According to r2SCAN meta-GGA, tetragonal Ti2Ni2Cu2InGa (P-4m2) has an unscreened plasma frequency of 3.09 eV, an RMS Fermi velocity of 3.34 ×10⁵ m/s, a ρλ of 18.0 ×10⁻¹⁶ Ω m², a lowest plasma frequency ωp of 2.91 eV, a maximum plasma energy ħω_p of 3.18 eV and a product of bulk resistivity and mean free path (ρ0λ) along the optimal axis of 17.0 ×10⁻¹⁶ Ω m².
According to r2SCAN meta-GGA, orthorhombic Sr2Rh2Al (Immm) has an unscreened plasma frequency of 4.45 eV, an RMS Fermi velocity of 6.03 ×10⁵ m/s, a ρλ of 16.0 ×10⁻¹⁶ Ω m², a lowest plasma frequency ωp of 3.26 eV, a maximum plasma energy ħω_p of 5.62 eV and a product of bulk resistivity and mean free path (ρ0λ) along the optimal axis of 11.0 ×10⁻¹⁶ Ω m².
At the r2SCAN meta-GGA level, cubic Pd7O8 (Pm-3) shows an unscreened plasma frequency of 2.37 eV, an RMS Fermi velocity of 2.91 ×10⁵ m/s, a ρλ of 27.4 ×10⁻¹⁶ Ω m² and a current spin polarization of -31 %.
According to r²SCAN+rVV10, monoclinic FePtTe4 (P2/m) has an unscreened plasma frequency of 2.35 eV, an RMS Fermi velocity of 3.57 ×10⁵ m/s, a ρλ of 35.9 ×10⁻¹⁶ Ω m², a lowest plasma frequency ωp of 2.01 eV, a maximum plasma energy ħω_p of 2.51 eV and a product of bulk resistivity and mean free path (ρ0λ) along the optimal axis of 30.3 ×10⁻¹⁶ Ω m².
According to r2SCAN meta-GGA, hexagonal Ba4CaInAl5 (P-6m2) has an unscreened plasma frequency of 2.46 eV, an RMS Fermi velocity of 3.57 ×10⁵ m/s, a ρλ of 31.4 ×10⁻¹⁶ Ω m², a lowest plasma frequency ωp of 2.42 eV, a maximum plasma energy ħω_p of 2.55 eV and a product of bulk resistivity and mean free path (ρ0λ) along the optimal axis of 30.9 ×10⁻¹⁶ Ω m².
According to r2SCAN meta-GGA, hexagonal Mg4Rh2SnSi (P-6m2) has an unscreened plasma frequency of 5.08 eV, an RMS Fermi velocity of 8.33 ×10⁵ m/s, a ρλ of 17.1 ×10⁻¹⁶ Ω m², a lowest plasma frequency ωp of 1.63 eV, a maximum plasma energy ħω_p of 6.12 eV and a product of bulk resistivity and mean free path (ρ0λ) along the optimal axis of 12.2 ×10⁻¹⁶ Ω m².
At the r2SCAN meta-GGA level, orthorhombic Ta2Nb3B6 (Cmmm) shows an unscreened plasma frequency of 5.00 eV, an RMS Fermi velocity of 6.36 ×10⁵ m/s, a ρλ of 13.2 ×10⁻¹⁶ Ω m², a lowest plasma frequency ωp of 4.69 eV, a maximum plasma energy ħω_p of 5.29 eV and a product of bulk resistivity and mean free path (ρ0λ) along the optimal axis of 11.6 ×10⁻¹⁶ Ω m².
According to r2SCAN meta-GGA, tetragonal BaZn2Ga2 (I4/mmm) has an unscreened plasma frequency of 5.72 eV, an RMS Fermi velocity of 8.03 ×10⁵ m/s, a ρλ of 12.6 ×10⁻¹⁶ Ω m², a lowest plasma frequency ωp of 4.55 eV, a maximum plasma energy ħω_p of 6.22 eV and a product of bulk resistivity and mean free path (ρ0λ) along the optimal axis of 10.7 ×10⁻¹⁶ Ω m².
According to r2SCAN meta-GGA, orthorhombic Ta3NbOs2 (Cmmm) has an unscreened plasma frequency of 4.22 eV, an RMS Fermi velocity of 6.23 ×10⁵ m/s, a ρλ of 18.4 ×10⁻¹⁶ Ω m², a lowest plasma frequency ωp of 3.86 eV, a maximum plasma energy ħω_p of 4.43 eV and a product of bulk resistivity and mean free path (ρ0λ) along the optimal axis of 16.3 ×10⁻¹⁶ Ω m².
According to r2SCAN meta-GGA, BaLa3Ag4 (P4/mmm) has an unscreened plasma frequency of 4.31 eV, an RMS Fermi velocity of 5.03 ×10⁵ m/s, a ρλ of 13.9 ×10⁻¹⁶ Ω m², a lowest plasma frequency ωp of 4.28 eV, a maximum plasma energy ħω_p of 4.38 eV and a product of bulk resistivity and mean free path (ρ0λ) along the optimal axis of 13.7 ×10⁻¹⁶ Ω m².
At the r2SCAN meta-GGA level, rhombohedral Ba6IrPt2 (R-3) shows an unscreened plasma frequency of 1.93 eV, an RMS Fermi velocity of 3.06 ×10⁵ m/s, a ρλ of 42.5 ×10⁻¹⁶ Ω m², a lowest plasma frequency ωp of 1.80 eV, a maximum plasma energy ħω_p of 2.18 eV and a product of bulk resistivity and mean free path (ρ0λ) along the optimal axis of 32.5 ×10⁻¹⁶ Ω m².
At the r2SCAN meta-GGA level, Ca2Rh4CuAs3 (P-4m2) shows an unscreened plasma frequency of 3.45 eV, an RMS Fermi velocity of 3.69 ×10⁵ m/s, a ρλ of 16.7 ×10⁻¹⁶ Ω m², a lowest plasma frequency ωp of 3.18 eV, a maximum plasma energy ħω_p of 3.58 eV and a product of bulk resistivity and mean free path (ρ0λ) along the optimal axis of 15.5 ×10⁻¹⁶ Ω m².